Within DFT-LDA, the Ca2AsH(100) surface [P4/nmm, No. 129] (10.9 Å slab) (remark: doubtful: it includes the strain energy of another functional's geometry) is found to have a surface energy of 0.76 J/m2.
A Mg dopant on a Fe site in FeIr3 [Pm-3m, No. 221] (1 of 8 replaced) was studied in GGA-PBEsol (remark: doubtful), where its density of states within about 0.4 eV of the Fermi level equals 1.119 states/eV per atom, its spin polarisation near the Fermi level equals 15.03 %, its net spin moment of the cell equals 9.158 μB and its largest spin moment on one atom equals 2.438 μB.
the ordered Sn0.5Ge0.5(0001) surface [P63/mmc, No. 194] (H-terminated 14.1 Å slab) was studied in HSE06 hybrid DFT, where its ionization potential equals 4.69 eV.
the HfZrTi2N4(110) surface [P4mm, No. 99] (8.8 Å slab) was studied in DFT-LDA, where its work function equals 2.52 eV.
A neutral Ba monovacancy (site 4 of 4) in Ba4Au3Al [Pmm2, No. 25] (supercell of 32 atoms) was studied in r2SCAN meta-GGA, where its density of states within about 0.4 eV of the Fermi level equals 0.721 states/eV per atom.
the Ag4Sn2Se5(10-11) surface [R-3m, No. 166] (7.2 Å slab) was studied in r2SCAN+D3(BJ)-ATM, where its density of states within about 0.2 eV of the Fermi level equals 0.513 states/eV per atom.
Within TM, a neutral native Ca interstitial in Ca8PdAu5 [I-4, No. 82] (28-atom supercell, elemental reference states) (remark: doubtful: it includes the strain energy of another functional's geometry) is found to have a formation energy of 0.74 eV.
Within HISS, the ordered Ba0.5Ca0.5S(11-20) surface [P63/mmc, No. 194] (4.2 Å slab) is found to have an electron affinity of 1.38 eV.